DFT results

rev-vdW-DF2 run on the sublimation 1/2 Ce2(OtBu)8(s) → CeC16H36O4(g), molecular crystal, space group P21/c, 2 formula units per primitive cell (remark: this method missed its lab check on differences between like compounds; probably too high, as the crystal has no thermal expansion or disorder; a very soft mode may overstate the entropy and pressure) finished: solid-to-vapor entropy change at 1 bar and 298 K = 347 J/(mol K)
rev-vdW-DF2 run on sublimation 1/2 Cd2(C12H28NP2Se2)2(Me)2(s) → CdC13H31NP2Se2(g) (C12H28NP2Se2 has SMILES CC(C)P(=[Se])(N=P([Se-])(C(C)C)C(C)C)C(C)C), crystal of discrete molecules packed in P-1, 1 f.u. in the primitive cell (remark: this method missed its lab check on differences between like compounds; probably too high, as the crystal has no thermal expansion or disorder) finished: solid-to-vapor entropy change at 1 bar and 298 K = 252 J/(mol K)
rev-vdW-DF2 run on solid Cr(C6H9)(C5H5)(CO)2 (C6H9 has SMILES C1=CCCC[CH-]1), molecular solid, space group: P21/c, formula units per primitive cell: 4 (remark: this method missed its lab check on differences between like compounds; probably too high, as the crystal has no thermal expansion or disorder) finished: solid-to-vapor entropy change at 1 bar and 298 K = 209 J/(mol K)
rev-vdW-DF2 run on solid Hg(S2CNMe2)2, molecular solid, space group: C2/c, formula units per primitive cell: 2 (remark: this method missed its lab check on differences between like compounds; probably too high, as the crystal has no thermal expansion or disorder; a very soft mode may overstate the entropy and pressure) finished: solid-to-vapor entropy change at 1 bar and 298 K = 262 J/(mol K)
rev-vdW-DF2 run on the sublimation 1/2 Mo2Cl10(s) → MoCl5(g), molecular crystal, space group P21/c, 4 formula units per primitive cell (remark: this method missed its lab check on differences between like compounds; probably too high, as the crystal has no thermal expansion or disorder; the crystal's vibrations may need more k-points; the crystal's electronic state is unsure) finished: solid-to-vapor entropy change at 1 bar and 298 K = 189 J/(mol K)
rev-vdW-DF2 run on solid Pd(C10H5F7NO)2 (C10H5F7NO has SMILES [O-]C(=Cc1ccccn1)C(F)(F)C(F)(F)C(F)(F)F), molecular solid, space group: P21/c, formula units per primitive cell: 2 (remark: this method missed its lab check on differences between like compounds; probably too high, as the crystal has no thermal expansion or disorder; a very soft mode may overstate the entropy and pressure) finished: solid-to-vapor entropy change at 1 bar and 298 K = 266 J/(mol K)
rev-vdW-DF2 run on sublimation 1/2 Ga2(C4H11OSi)2(CH2SiMe3)4(s) → GaC12H33OSi3(g) (C4H11OSi has SMILES C[Si](C)(C)C[O-], CH2SiMe3 has SMILES C[Si](C)(C)[CH2-]), molecular solid, space group: P-1, formula units per primitive cell: 2 (remark: this method missed its lab check on differences between like compounds; probably too high, as the crystal has no thermal expansion or disorder) finished: solid-to-vapor entropy change at 1 bar and 298 K = 276 J/(mol K)